Computed values

Calculations on an Hf2=O• dangling bond near the a-HfO₂/1L WS₂ interface (1.2 Å from interface 1 on the amorphous HfO₂ side) with HSE06+D3(BJ) (remark: one site in one model; this method missed its lab check) yield an ε(0/-1) − E_VBM (monolayer WS₂) of 0.00 eV.